HSE06 + spin-orbit coupling run on stannite-type Ag2ZnSnS4, holes finished: 300 K Seebeck coefficient when doped to 1e+18 carriers per cubic centimeter = 562 μV K⁻¹, 300 K Seebeck coefficient when doped to 1e+19 carriers per cubic centimeter = 365 μV K⁻¹, 300 K Seebeck coefficient when doped to 1e+20 carriers per cubic centimeter = 179 μV K⁻¹, 300 K Seebeck coefficient when doped to 1e+21 carriers per cubic centimeter = 60 μV K⁻¹
DFT (r2SCAN) run on ordered ZnSe0.5S0.5 (P3m1) finished: u_rms of Zn along c at 298 K = 0.106 angstrom, rms displacement of Zn perpendicular to c at 298 K = 0.108 angstrom, u_rms of Se along c at 298 K = 0.090 angstrom, rms displacement of Se perpendicular to c at 298 K = 0.095 angstrom, u_rms of S along c at 298 K = 0.091 angstrom, rms displacement of S perpendicular to c at 298 K = 0.092 angstrom